DFT results

compound & space group & theory & remark & mixing energy relative to ZrPb₂ and HfPb₂ in the Cmcm structure [meV per atom] \\
\hline
ordered Hf₀.₇₅Zr₀.₂₅Pb₂ & Cm & vdW-DF-cx & doubtful: it includes the strain energy of another functional's geometry & 0.148 \\